{"formula": "cubic ZnS (F-43m) with I on 1.56% of the S sites (4.0×10²⁰ cm⁻³)", "case": "periodic array of neutral dopants, at the undoped r2SCAN lattice, no spin-orbit coupling", "xc": "r²SCAN", "remark": "not checked against measurements", "number of conduction electrons per impurity atom": 1}
{"formula": "AlP:Sn (F-43m, [Sn] = 1.5×10²¹ cm⁻³, 6.25% of the Al sublattice)", "case": "periodic dopants in the neutral charge state, lattice vectors of the r2SCAN-relaxed undoped host, spin-orbit effects omitted", "xc": "LAK on r2SCAN geometries", "remark": "not checked against measurements", "number of conduction electrons per impurity atom": 1}
{"formula": "cubic ZnS (F-43m) with Cl on 3.12% of the S sites (8.0×10²⁰ cm⁻³)", "case": "periodic array of neutral dopants, at the undoped r2SCAN lattice, no spin-orbit coupling", "xc": "TASK on r2SCAN geometries", "remark": "not checked against measurements", "number of conduction electrons per impurity atom": 1}
{"formula": "GaP:S (F-43m, [S] = 1.5×10²¹ cm⁻³, 6.25% of the P sublattice)", "case": "periodic dopants in the neutral charge state, lattice vectors of the r2SCAN-relaxed undoped host, spin-orbit effects omitted", "xc": "r²SCAN", "remark": "not checked against measurements", "number of conduction electrons per impurity atom": 1}